Calculated properties

r²SCAN predicts that cubic UPt₃ in No. 221 has a center of gravity of the occupied Pt d-projected DOS of -3.76 eV.

r²SCAN gives orthorhombic PtSi in Pnma a center of gravity of the occupied Pt d-projected DOS of -5.14 eV.

r²SCAN gives monoclinic Pt₂SiAs in No. 11 a center of gravity of the occupied Pt d-projected DOS of -4.32 eV.

r²SCAN gives cubic TaPt₃ in No. 221 a center of gravity of the occupied Pt d-projected DOS of -4.74 eV.